Simulation summary

We ran SevenNet-l3i5 (machine-learned potential) on ordered RbMg0.5Cd0.5F3 (Fm-3m) and found that its atomic volume is 15.9 Å³ per atom.

When ordered Al0.5Ga0.5O (Imm2) is calculated with PBEsol, the atomic volume is 13.1 Å³ per atom.

We ran r2SCAN on Ca2AuP (Fm-3m) and found that its atomic volume is 22.7 Å³ per atom.

When MgRh2NiC (P4/mmm) ((110) plane strained biaxially by -0.8%) is calculated with LDA, the atomic volume is 11.9 Å³ per atom.

We ran r2SCAN on ordered MgS0.2Se0.8 (Immm) and found that its atomic volume is 19.9 Å³ per atom.

We ran HSE12 on Mn2PtGe (P4/mmm) and found that its atomic volume is 15.7 Å³ per atom.

When AuInSn (P4/nmm) is calculated with PBEsol, the atomic volume is 22.5 Å³ per atom.

We ran PBEsol on In3AlN4 (R3m) and found that its atomic volume is 14.2 Å³ per atom.